Computed values

r2SCAN predicts that Mg3ZnTe4 in P-43m has a heat of formation of -0.9 eV atom⁻¹.
a dielectric-dependent hybrid + spin-orbit coupling predicts that the La0.5Bi0.5ScO3/SrHfO3 heterojunction on NdScO3(001) (remark: this method failed a lab check: barrier for electrons) has a band offset CBM(SrHfO3) − CBM(La0.5Bi0.5ScO3) of 1.33 eV.